Q: What does r²SCAN give for Y4MgGa3 in P4/mmm?
A: The interband ε2 at 0.5 eV is 7.9, the interband ε2 at 0.75 eV is 16, the interband ε2 at 1 eV is 23, the interband ε2 at 1.25 eV is 31, the interband ε2 at 1.5 eV is 38 and the interband ε2 at 2 eV is 28.

Task: estimate the r²SCAN result for NdNi2Ge2 in I4/mmm.
Answer: interband ε2 at 0.5 eV 56, interband ε2 at 0.75 eV 28, interband ε2 at 1 eV 15, interband ε2 at 1.25 eV 11, interband ε2 at 1.5 eV 11 and interband ε2 at 2 eV 9.0

Q: What does r²SCAN give for YPd3Zn2 in P63/mmc?
A: The interband ε2 at 0.5 eV is 62, the interband ε2 at 0.75 eV is 69, the interband ε2 at 1 eV is 42, the interband ε2 at 1.25 eV is 21, the interband ε2 at 1.5 eV is 14 and the interband ε2 at 2 eV is 8.1.

Q: What does r2SCAN+rVV10 give for PdTe2Se2 in C2/m?
A: The interband ε2 at 0.5 eV is 16, the interband ε2 at 0.75 eV is 27, the interband ε2 at 1 eV is 27, the interband ε2 at 1.25 eV is 28, the interband ε2 at 1.5 eV is 26 and the interband ε2 at 2 eV is 14.

Task: estimate the r2SCAN+rVV10 result for BaPt2Bi2 in I4/mmm.
Answer: interband ε2 at 3 eV 8.0 and interband ε2 at 5 eV 9.1

Q: What does r2SCAN+rVV10 give for Ac3SiSe2 in Immm?
A: The interband ε2 at 0.5 eV is 4.3, the interband ε2 at 0.75 eV is 1.3, the interband ε2 at 1 eV is 2.5, the interband ε2 at 1.25 eV is 5.0, the interband ε2 at 1.5 eV is 5.8 and the interband ε2 at 2 eV is 4.8.

Task: estimate the r²SCAN result for Hf3Zr4TaN8 in R-3m.
Answer: interband ε2 at 3 eV 1.2 and interband ε2 at 5 eV 3.0

Task: estimate the r²SCAN result for SmPd2Si in Pnma.
Answer: interband ε2 at 3 eV 12 and interband ε2 at 5 eV 7.6

Q: What does r²SCAN give for Pa7Tl in Fm-3m?
A: The interband ε2 at 3 eV is 18 and the interband ε2 at 5 eV is 13.

Q: What does r²SCAN give for HoCoGa5 in P4/mmm?
A: The interband ε2 at 0.5 eV is 35, the interband ε2 at 0.75 eV is 33, the interband ε2 at 1 eV is 28, the interband ε2 at 1.25 eV is 25, the interband ε2 at 1.5 eV is 23 and the interband ε2 at 2 eV is 23.

Q: What does r²SCAN give for Ca2Pd2Pt in C2/c?
A: The interband ε2 at 3 eV is 11 and the interband ε2 at 5 eV is 7.0.

Task: estimate the r²SCAN result for Ti6MoZn5 in Cmmm.
Answer: interband ε2 at 3 eV 18 and interband ε2 at 5 eV 7.2